Computed values

crystal	symmetry	system	theory	remark	electron effective mass m* [m0]
lutetium scandium oxide	P3m1	-	PBEsol	-	0.98
aluminum orthoniobate	P4̄m2	external pressure of 8 GPa	mBJ	doubtful	0.94
CaCdZn₂O₄	Amm2	under biaxial strain of -1.5% in the (010) plane	PBEsol	-	0.21
HfTi3O8	Immm	-	PBEsol	doubtful	0.98
GeSiO₄	C222₁	uniaxial [001] strain of +2%, laterally clamped	PBE	-	0.53
WMoSe₄	P6̄m2	under biaxial strain of -0.8% in the (0001) plane	TASK	-	0.50
ScGa₂AlO₆	R3	under biaxial strain of -1.5% in the (0001) plane	PBEsol	-	0.39
SrZrO3	Pnma	-2% uniaxial strain along [010]	LDA	-	0.65